Computed values

Calculations on Pd6AuIn [C2/m] with r2SCAN meta-GGA yield an electric field gradient (EFG) Vzz at gold nuclei of -0.86 ×10²¹ V/m², an Au quadrupolar asymmetry parameter ηQ of 0.03, an Au NQCC (absolute value) of 11.4 MHz, an Au NQR frequency ν_NQR (highest line) of 5.69 MHz and an In quadrupolar asymmetry parameter ηQ of 0.08.

With r2SCAN meta-GGA, we obtain for ZrTi2Au6 [C2/m] an electric field gradient (EFG) Vzz at titanium nuclei of 1.58 ×10²¹ V/m².

With r2SCAN meta-GGA, we obtain for Sr3AuIn3 [C2/m] an electric field gradient (EFG) Vzz at gold nuclei of -20.5 ×10²¹ V/m², an Au quadrupolar asymmetry parameter ηQ of 0.04, an Au NQCC (absolute value) of 271 MHz and an Au NQR frequency ν_NQR (highest line) of 135 MHz.

With r2SCAN meta-GGA, we obtain for Zr2MnIr3 [R-3m] an electric field gradient (EFG) Vzz at iridium nuclei of -20.8 ×10²¹ V/m², an Ir quadrupolar asymmetry parameter ηQ of 0.32, an Ir NQCC (absolute value) of 410 MHz and an Ir NQR frequency ν_NQR (highest line) of 209 MHz.

With r2SCAN+rVV10, we obtain for HgOsBr6 [C2/c] an electric field gradient (EFG) Vzz at mercury nuclei of -22.7 ×10²¹ V/m², a Hg quadrupolar asymmetry parameter ηQ of 0.75, a Hg NQCC (absolute value) of 213 MHz, a Hg NQR frequency ν_NQR (highest line) of 116 MHz, an electric field gradient (EFG) Vzz at osmium nuclei of 8.77 ×10²¹ V/m² and an Os quadrupolar asymmetry parameter ηQ of 0.56.

Calculations on La2ReOs2B5 [C2] with r2SCAN meta-GGA yield an electric field gradient (EFG) Vzz at osmium nuclei of -12.7 ×10²¹ V/m², an Os quadrupolar asymmetry parameter ηQ of 0.82, an Os NQCC (absolute value) of 263 MHz and an Os NQR frequency ν_NQR (highest line) of 146 MHz.

Calculations on Pd2PtB [Imm2] with r2SCAN meta-GGA yield an electric field gradient (EFG) Vzz at platinum nuclei of -5.37 ×10²¹ V/m² and a Pt quadrupolar asymmetry parameter ηQ of 0.13.

With r2SCAN+rVV10, we obtain for Au2O(SeO3)2 [Pba2] an electric field gradient (EFG) Vzz at gold nuclei of -4.82 ×10²¹ V/m², an Au quadrupolar asymmetry parameter ηQ of 0.68, an Au NQCC (absolute value) of 63.8 MHz and an Au NQR frequency ν_NQR (highest line) of 34.3 MHz.

Calculations on LaRhPt [Imma] with r2SCAN meta-GGA yield an electric field gradient (EFG) Vzz at lanthanum nuclei of -1.51 ×10²¹ V/m².

Calculations on InIr2Te3 [P-3m1] with r2SCAN+rVV10 yield an electric field gradient (EFG) Vzz at indium nuclei of -0.06 ×10²¹ V/m², an In NQCC (absolute value) of 1.03 MHz and an In NQR frequency ν_NQR (highest line) of 0.172 MHz.

With r2SCAN meta-GGA, we obtain for CaYIr4 [F-43m] an electric field gradient (EFG) Vzz at iridium nuclei of -21.0 ×10²¹ V/m², an Ir quadrupolar asymmetry parameter ηQ of 0.00, an Ir NQCC (absolute value) of 414 MHz and an Ir NQR frequency ν_NQR (highest line) of 207 MHz.

Calculations on AgAuS2 [P21/c] with r2SCAN meta-GGA yield an electric field gradient (EFG) Vzz at gold nuclei of 25.0 ×10²¹ V/m², an Au quadrupolar asymmetry parameter ηQ of 0.29, an Au NQCC (absolute value) of 331 MHz and an Au NQR frequency ν_NQR (highest line) of 168 MHz.

With r2SCAN+U, we obtain for AuV2O6 [Ibam] an electric field gradient (EFG) Vzz at gold nuclei of 15.3 ×10²¹ V/m², an Au quadrupolar asymmetry parameter ηQ of 0.17, an Au NQCC (absolute value) of 203 MHz and an Au NQR frequency ν_NQR (highest line) of 102 MHz.

With r2SCAN meta-GGA, we obtain for Ca2Au2Zn [Immm] an electric field gradient (EFG) Vzz at gold nuclei of 24.6 ×10²¹ V/m² and an Au quadrupolar asymmetry parameter ηQ of 0.37.

Calculations on Na3Cd2AuO6 [C2/m] with r2SCAN meta-GGA yield an electric field gradient (EFG) Vzz at gold nuclei of -2.58 ×10²¹ V/m², an Au quadrupolar asymmetry parameter ηQ of 0.06, an Au NQCC (absolute value) of 34.1 MHz and an Au NQR frequency ν_NQR (highest line) of 17.0 MHz.

Calculations on TaIr3Ga2 [P4/mmm] with r2SCAN meta-GGA yield an electric field gradient (EFG) Vzz at tantalum nuclei of 3.18 ×10²¹ V/m², a Ta NQCC (absolute value) of 243 MHz and a Ta NQR frequency ν_NQR (highest line) of 52.2 MHz.